Computed values

According to r²SCAN, an O atom (bonded to 1 In and 2 Ga; 3.28 Å from the defect) at interstitial H (charge +1; as a hydroxyl; nearest metals Ga at 2.4 Å, Ga at 2.6 Å, In at 2.7 Å, In at 2.8 Å and Ga at 2.9 Å) in a-InGaZnO₄ model prepared by cooling at 270 K/ps (remark: such values missed their lab check; a learned potential made the glass) has a quadrupole coupling C_Q of ¹⁷O of 5.57 MHz and a field-gradient asymmetry η of 0.49.

At the r²SCAN level, the tungsten interstitial in 4H-silicon carbide (4H polytype, charge +2) shows a Bader charge of C (one atom 2.4 Å from the defect's centre) of -2.59 e, a Bader charge of Si (mean over 2 atoms 2.5 Å from the defect's centre) of 2.71 e, a Bader charge of Si (one atom 2.7 Å from the defect's centre) of 2.74 e, a Bader charge of Si (mean over 2 atoms 3.6 Å from the defect's centre) of 2.74 e and a Bader charge of C (one atom 3.6 Å from the defect's centre) of -2.73 e.

According to PBEsol ΔSCF on r2SCAN+rVV10 geometries, a surface O atom (bonded to 3 Hf, and to Hf of the adsorbate; 1.4 Å below the adsorbate-free surface's top heavy atom) beside reacted HfBr4 (split into Br3Hf (on Hf and O) and Br (on Hf)) on OH-terminated m-HfO₂(-111) (terminal OH: 2.3 nm⁻², bridging OH: 2.3 nm⁻²) (coverage 0.76 per nm²) (remark: its lab check passed, but had no case like this; other products may be lower) has a core-level O 1s binding energy (from the vacuum level of the adsorbate-free surface, calibrated to one measured line) of 535.60 eV and a core-level O 1s binding-energy shift (relative to the substrate's own line) of 0.25 eV.

According to PBE0-D3(BJ)/SMD//B3LYP-D4, the aqueous Si(OH)₃-C(SiH₃)₃ + H2O reaction (Si–C cleavage, cluster model of SiC or SiCO) (3 further explicit waters, in pure water, direct path with no adduct) (remark: this method missed its lab check) has a Gibbs energy of the reactant complex relative to the separated reactants (25 °C) of 3.9 kJ/mol, a Gibbs energy of the transition state relative to the separated reactants (Si-O forms, Si-C breaks and 4 H transfers, 25 °C) of 117.8 kJ/mol and a Gibbs energy of the product complex relative to the separated reactants (25 °C) of -54.0 kJ/mol.

At the ωB97M-V//ωB97X-D3(BJ) level, the OH⁻ + TeO fragmentation channel in DEA to gaseous TeO(OH) (remark: not checked against measurements) shows a thermochemical threshold energy at 0 K of 1.03 eV.

At the r2SCAN+rVV10//rev-vdW-DF2 level, SiBrN(CH₃)₂/TiSi(210) (Si termination, lattice parameters b < c < a) (remark: the same calculation in rev-vdW-DF2 missed its lab check) shows a formation energy (against CH4(g), NH3(g), SiH4(g), HBr(g) and H2(g)) of -0.48 eV.

According to r2SCAN+rVV10, SiMe3(NHSiMe3) adsorbed on hydroxylated monoclinic ZrO2(-111), with 4.5 bridging OH per nm² (coverage 0.75 per nm², intact) (remark: not checked against measurements; a bond of the surface opens) has an adsorption energy (negative if bound) of -1.14 eV.

At the LDA level, zincblende AlN with 50% In cation substitution (stress-free, one quasi-random Al24In24N48 cell) (remark: not checked against measurements) shows a lattice constant a of 4.633 Å.

At the r2SCAN+rVV10 level, a lone copper adatom at a B step on Cu(111) whose edge has magnesium in every second site (remark: this method missed its lab check on metal adatoms; the adatom is metastable, as it's lower once it enters or rearranges the surface; the added element's arrangement is assumed) shows an adsorption energy at the step's foot, from the free atom (negative if bound) of -3.762 eV.

According to PBEsol (partly with r2SCAN force constants) + T-matrix and Boltzmann transport, a substitutional beryllium impurity at the aluminum site in AlN (aluminum nitride) (charge -1, no free-carrier scattering, averaged over directions) (remark: the same calculation in r2SCAN missed its lab check on dopants that give free carriers; the defect's scattering is probably a little low) has a lattice thermal conductivity at 300 K (1e17 defects/cm³) of 313 W/(m K), a lattice thermal conductivity at 300 K (1e18 defects/cm³) of 311 W/(m K), a lattice thermal conductivity at 300 K (1e19 defects/cm³) of 301 W/(m K), a lattice thermal conductivity at 300 K (1e20 defects/cm³) of 239 W/(m K) and a lattice thermal conductivity at 300 K (1e21 defects/cm³) of 118 W/(m K).

At the r2SCAN with half a core hole level, an O atom (neighbours Zn at 1.97 Å (which has 3 O), Zn at 2.00 Å (4 O), Zn at 2.09 Å (4 O), In at 2.10 Å (5 O); 2.43 Å from the defect) at an O vacancy (charge 0; the missing O was bonded to 2 In and 2 Zn; nearest metals Zn at 1.7 Å, In at 2.0 Å, Zn at 2.3 Å, In at 2.5 Å and In at 3.2 Å) in amorphous In-Ga-Zn oxide (In:Ga:Zn = 3:1:2) (1 eV broadening, energy scale calibrated to ZnO's measured peak) (remark: such values missed their lab check; a learned potential made the glass; it may ionize in a larger cell) shows an onset of the O K-edge absorption (where the cross-section reaches 0.25 Mb) of 531.20 eV, a centroid of the O K-edge absorption (over 528 to 548 eV) of 538.62 eV, a peak energy of the O K-edge absorption (1st of 3 peaks) of 533.8 eV, a peak energy of the O K-edge absorption (2nd of 3 peaks) of 541.6 eV and a peak energy of the O K-edge absorption (3rd of 3 peaks) of 544.4 eV.

At the harmonic transition-state theory on rev-vdW-DF2 level, the reaction HCl* → Cl* + H* on Si-terminated tetragonal MoSi2(112) precovered with 9.7 F per nm² (1.24 nm² cell) (remark: this method missed its lab check on clean surfaces' barriers; the surface itself rearranges; the layer rearranges into a higher form than its reference, and a lower one may exist; may include a further rebuilding of the surface) shows a log10 of the backward rate constant in s⁻¹ (300 °C, per site at unit coverages) of 4.1.